formula, symmetry, system, method, remark, result
zinc-blende ZnSe, "F4̄3m, #216", zinc-site tungsten (WZn), r²SCAN with HSE06 band edges, such peaks were too low in GaN, peak emission energy Eem for hole capture at charge +1 (if radiative) 0.83 eV
CN-covered Ru/Si-terminated RuSi(110) in the CsCl structure, -, surface cell area 0.97 nm², optB88-vdW//rev-vdW-DF2, not checked against measurements, "ΔEf per adsorbate at θ = 1.0 nm⁻² (ref. CH₄(g), NH₃(g), H₂(g)) 2.54 eV; ΔEf per adsorbate at θ = 3.1 nm⁻² (ref. CH₄(g), NH₃(g), H₂(g)) 2.60 eV; ΔEf per adsorbate at θ = 4.1 nm⁻² (ref. CH₄(g), NH₃(g), H₂(g)) 2.61 eV"
In-site W complexed with added H near the boundary between amorphous Al₂O₃ and the (001) face of bixbyite In₂O₃, -, "site in bixbyite In₂O₃, depth 0.9 Å, origin at interface 1", HISS, one site in one model; one charge is only metastable; the passivant doesn't stay bonded at the defect; its depth differs with its charge; the same calculation in HSE06 missed its lab check, position of the +3/+2 defect level above the bixbyite In₂O₃ valence band maximum 4.57 eV; position of the +3/+1 defect level above the bixbyite In₂O₃ valence band maximum 4.05 eV
"splitting of surface-bound CH₂NH into surface-bound CHNH and one hydrogen adatom on the silicon/titanium-terminated (131) face of C54 TiSi₂ (a-axis shortest, c-axis longest)", -, -, rev-vdW-DF2, this method missed its lab check, "ETS − EIS, with the adsorbed reactant as initial state 0.60 eV; transition-state level on the energy profile, with the gas-phase reactant as zero -1.66 eV"
indium gallium zinc oxide, "P2/m, #10", "aluminum-vacancy pair (AlGa–VIn), Ga and Zn ordered in rows, charge -3, on the In site with 6 O at 2.15 to 2.21 Å, atom: O with 1 Al at 1.78 Å and 2 In at 2.12 Å, 1.8 Å from the defect", r2SCAN meta-GGA, -, net Bader charge on O in the ground state -1.42 e; Δq_Bader(O) relative to the pristine bulk -0.12 e
rhodium in place of an titanium atom in amorphous TiN, -, "mean across local environments, one per site", r2SCAN meta-GGA, a learned potential made the glass, QB(Rh) 0.09 e; Bader atomic volume of Rh 17.4 Å³; local moment on the Rh atom 0.0 μB; nearest-neighbor distance of Rh 2.03 Å
CH₃N(C)CH₂C(CH₂)O adsorbed on the Ni(111) surface, -, -, rev-vdW-DF2, -, smallest bond length between C of the adsorbate and Ni of the surface 1.84 Å; smallest bond length between O of the adsorbate and Ni of the surface 1.94 Å; maximum C-N bond length within the adsorbate 1.47 Å; largest C-C bond length inside the adsorbate 1.53 Å; d(C–O) in the adsorbate 1.32 Å
"otherwise H-covered Si(001)-2×1, with its top layer of Ge", -, "reaction C(CH3)3* → H* + CH2C(CH3)2(g) (β-hydride elimination; the group's β H atom goes to the Ge atom that bore the alkyl) at the two atoms of one dimer (Ge-C(CH3)3 and Ge-H), 2.36 nm² cell", r²SCAN+rVV10, -, zero-point vibrational energy (ZPVE) correction to the reaction energy for forming the separated products -0.18 eV
wurtzite GaN with Ge on 6.25% of the cation sites and compensating vacancies on 2.08% of the cation sites, -, "stress-free, one quasi-random Ga44Ge3N48 cell", DFT-LDA, not checked against measurements, cell parameter a 3.151 Å; lattice parameter c 5.137 Å
dissociative electron attachment to gas-phase TaCl₂(NH₂) forming NH₂⁻ and TaCl₂, -, -, r²SCAN-D4//ωB97X-D3(BJ), not checked against measurements; a ground state's spin is unsure, thermochemical onset at 0 K 3.85 eV
antiparallel bilayer of WSe2 midway between AbA BaB and AbA CbC stacking, -, "stacking notation starts at the bottom, capitals mark anions", rev-vdW-DF2, not checked against measurements; sensitive to the choice of valence shells, E − E(AbA BaB) 26.59 meV per unit cell; interlayer gap Δz between the interfacial atomic planes 3.328 Å
polar Pca2₁ Hf₀.₅Zr₀.₅O₂ containing Zn on 3.12% of cation sites together with compensating O-site vacancies on 1.56% of O sites, -, "stress-free, one SQS (Zr₁₆Hf₁₅ZnO₆₃), homogeneous switching, polar layers become spacers and spacers become polar", r²SCAN+rVV10, this method missed its lab check; another path to the same state is lower; real films switch at far lower fields, "intrinsic coercive field from max. dE/dP along the path, forward switching 17.3 MV/cm; homogeneous-switching coercive field from the path's steepest slope, backward 14.7 MV/cm"
the gas-phase dissociative electron attachment e⁻ + Ga(allyl)2 → Ga(allyl) + allyl⁻, -, -, PBE0-D3(BJ)//ωB97X-D3(BJ), not checked against measurements, thermochemical onset at 0 K 0.19 eV
monoclinic hafnium dioxide, "P2₁/c, #14", "tin interstitial defect (Snᵢ), lowest-energy state along the hop path", HSE06 hybrid DFT, not checked against measurements, relaxation volume in charge state 0 18.7 Å³
a free-standing (110) film of 8 cation layers cut from monoclinic (P21/c) ZrO2, -, with 1 HCl taken up on each face per 39 Å² cell, r²SCAN+rVV10, not checked against measurements, mean effective coordination number CN_eff for cation plane 1 from the top surface and its counterpart from the bottom surface 5.9; mean effective coordination number CN_eff for cation plane 2 from the top surface and its counterpart from the bottom surface 6.7; mean effective coordination number CN_eff for cation plane 3 from the top surface and its counterpart from the bottom surface 6.7; mean effective coordination number CN_eff for cation plane 4 from the top surface and its counterpart from the bottom surface 6.7
SiHCl₃ adsorbed on the Co(0001) surface, -, -, r²SCAN+rVV10//rev-vdW-DF2, "the same calculation in rev-vdW-DF2 missed its lab check on binding energies; some starts fell apart, so it may be short-lived", "adsorption Gibbs free energy ΔG_ads(T, p) at T = 200 °C and p = 10 Pa, harmonic approximation 0.66 eV; adsorption Gibbs free energy ΔG_ads(T, p) at T = 300 °C and p = 10 Pa, harmonic approximation 0.89 eV; adsorption Gibbs free energy ΔG_ads(T, p) at T = 400 °C and p = 10 Pa, harmonic approximation 1.12 eV"